[rev-vdW-DF2] fluorine adatom on the (321) surface of molybdenum: minimum adsorbate–surface F–Mo distance = 2.10 Å